Computed values

ScNbO4 in I41/a by HSE06 hybrid DFT -> E_f -3.24 eV atom⁻¹
hexagonal HfAl2CdO6 in P-6m2 by r2SCAN meta-GGA -> E_f -2.34 eV atom⁻¹
trigonal PdCo5 in P-3m1 by MACE-MPA-0 (machine-learned potential) -> E_f 0.08 eV atom⁻¹
orthorhombic SiSe (silicon monoselenide) in Cmc21 by BEEF-vdW -> E_f -0.28 eV atom⁻¹
monoclinic Au9NiAg2 in C2/m by MACE-MPA-0 (machine-learned potential) -> E_f 0.01 eV atom⁻¹
TiNb2Si2C5 in P3m1 by vdW-DF2 -> E_f -0.11 eV atom⁻¹
monoclinic C2H2Cl4 in P21/c by PET-OMat-S (machine-learned potential) (remark: doubtful: it includes the strain energy of another functional's geometry) -> E_f -0.38 eV atom⁻¹
tetragonal TaU2 in I4/mmm by r2SCAN+SOC (remark: doubtful: it includes the strain energy of another functional's geometry) -> E_f 0.18 eV atom⁻¹